{"compound": "ordered Mo₀.₅W₀.₅Si₂", "space_group": "Cmmm", "system": "(100) surface plane, 9.0 Å film", "method": "MACE-MPA-0 (machine-learned potential)", "surface energy [J/m²]": 2.07}
{"compound": "WC-type MoP", "system": "(112̄0) surface plane, 11.2 Å film", "method": "DFT (r2SCAN)", "remark": "doubtful: it includes the strain energy of another functional's geometry", "surface energy [J/m²]": 2.56}
{"compound": "WRuO₄", "space_group": "Cmmm", "system": "(100) surface plane, 6.8 Å film", "method": "DFT (r2SCAN)", "surface energy [J/m²]": 1.42}
{"compound": "Hf₂PtCu", "space_group": "P4/mmm", "system": "(110) surface plane, 9.4 Å film", "method": "DFT (PBE)", "surface energy [J/m²]": 1.61}
{"compound": "Al3PN2", "space_group": "Cmc21", "system": "(110) surface, 15.1 Å film", "method": "MACE-MPA-0 (machine-learned potential)", "surface energy [J/m²]": 1.20}
{"compound": "W₂MoSi₆", "space_group": "C222", "system": "(001) surface plane, 19.8 Å film", "method": "DFT-LDA", "remark": "doubtful: it includes the strain energy of another functional's geometry", "surface energy [J/m²]": 2.33}
{"compound": "LaAgOS", "space_group": "P4/nmm", "system": "(100) surface plane, 8.2 Å film", "method": "PBE+D3(BJ)", "remark": "doubtful: it includes the strain energy of another functional's geometry", "surface energy [J/m²]": 1.09}
{"compound": "PtPdSi2", "space_group": "Pmn21", "system": "(100) surface, 5.3 Å film", "method": "PET-OMat-S (machine-learned potential)", "surface energy [J/m²]": 1.29}
{"compound": "Si₂CGe", "space_group": "P3m1", "system": "(112̄0) surface plane, 5.2 Å film", "method": "PET-OMAD-S (machine-learned potential)", "surface energy [J/m²]": 0.74}
{"compound": "NiCuAl₂", "space_group": "P4/mmm", "system": "(110) surface plane, 10.2 Å film", "method": "MACE-MPA-0 (machine-learned potential)", "surface energy [J/m²]": 1.23}
{"compound": "CaFe₂PAs", "space_group": "I4mm", "system": "(100) surface plane, 7.8 Å film", "method": "DFT-LDA", "remark": "doubtful: it includes the strain energy of another functional's geometry", "surface energy [J/m²]": 2.01}
{"compound": "PdBiSb", "space_group": "P1̄", "system": "(100) surface plane, 8.0 Å film", "method": "PET-OMat-S (machine-learned potential)", "surface energy [J/m²]": 0.50}
{"compound": "Al₂O₃", "space_group": "R3m", "system": "(112̄0) surface plane, 9.1 Å film", "method": "rigid-ion Morse (force field)", "surface energy [J/m²]": 2.47, "experiment": "Al2O3 (phase not stated): mean surface energy = 0.905 J/m² (face)"}
{"compound": "IrCoGe2", "space_group": "P21", "system": "(001) surface, 9.6 Å film", "method": "DFT (PBEsol)", "surface energy [J/m²]": 1.39}
{"compound": "VPtNi", "space_group": "Imm2", "system": "(100) surface plane, 5.3 Å film", "method": "MACE-MPA-0 (machine-learned potential)", "surface energy [J/m²]": 2.18}
{"compound": "Na₃Ag₂Cl₅", "space_group": "Immm", "system": "(010) surface plane, 11.0 Å film", "method": "DFT (PBE)", "remark": "doubtful: it includes the strain energy of another functional's geometry", "surface energy [J/m²]": 0.11}
{"compound": "RhWO₂S₂", "space_group": "Cmmm", "system": "(010) surface plane, 8.0 Å film", "method": "DFT (PBE)", "remark": "doubtful: it includes the strain energy of another functional's geometry", "surface energy [J/m²]": 0.52}
{"compound": "Ge₄Si₃C", "space_group": "P3m1", "system": "(112̄0) surface plane, 7.6 Å film", "method": "PET-OMAD-S (machine-learned potential)", "surface energy [J/m²]": 0.91}
{"compound": "CaO", "system": "(001) surface plane, 14.5 Å film", "method": "DFT-LDA", "surface energy [J/m²]": 0.89, "experiment": "CaO (Fm-3m): mean surface energy = 1.31 J/m² (296 K, total surface energy, heat of solution)"}
{"compound": "Na4ZrCO6", "space_group": "C2", "system": "(100) surface, 9.3 Å film", "method": "PET-MAD-S 1.6+D3(BJ) (machine-learned potential)", "surface energy [J/m²]": 0.71}
{"compound": "hcp Cu", "system": "(0001) surface plane, 6.4 Å film", "method": "PBE+D3(BJ)", "surface energy [J/m²]": 2.13, "experiment": "Cu (phase not stated): mean surface energy = 1.72 J/m² (at the melting point)"}
{"compound": "HfTa₂Si₆", "space_group": "C222", "system": "(001) surface plane, 19.9 Å film", "method": "DFT (PBEsol)", "surface energy [J/m²]": 2.60}
{"compound": "hexagonal CdS", "system": "(101̄0) surface plane, 3.6 Å film", "method": "revPBE", "remark": "doubtful: it includes the strain energy of another functional's geometry", "surface energy [J/m²]": 0.25}
{"compound": "CrB-type VB", "space_group": "Cmcm", "system": "(001) surface, 10.4 Å film", "method": "DFT (PBE)", "surface energy [J/m²]": 3.92}